Calculated properties

[PBEsol] CdN6 (space group C2, monoclinic): volume per atom = 14.6 Å^3/atom
[SCAN+rVV10] B6Ge (space group R-3m, rhombohedral): volume per atom = 9.4 Å^3/atom
[r2SCAN] eta-Mn3N2 (space group I4/mmm), -1.6% uniaxial strain along [001]: volume per atom = 10.5 Å^3/atom
[PBEsol] Al4SeS5 (space group P1, triclinic): volume per atom = 22.0 Å^3/atom
[PET-MAD-S 1.6 (machine-learned potential)] BaSnSSe (space group Pmm2, orthorhombic): volume per atom = 32.0 Å^3/atom
[r2SCAN+SOC] Y2ZrRh3 (space group P-3m1): volume per atom = 19.2 Å^3/atom
[OFR2] TaMo4N5 (space group Amm2, orthorhombic): volume per atom = 10.2 Å^3/atom
[PBEsol] NaAuS2 (space group P4/mbm, tetragonal): volume per atom = 21.1 Å^3/atom
[PBEsol] GaSb (space group R-3m), +2% uniaxial strain along [0001]: volume per atom = 29.1 Å^3/atom
[HSEsol+SOC] BaCaIr2Ge6 (space group Amm2, orthorhombic), at 9 GPa: volume per atom = 18.3 Å^3/atom
[r2SCAN+SOC] K2CaTe2 (space group Ibam, orthorhombic): volume per atom = 43.2 Å^3/atom
[r2SCAN] Ag2Si (space group P4/nmm, tetragonal): volume per atom = 17.3 Å^3/atom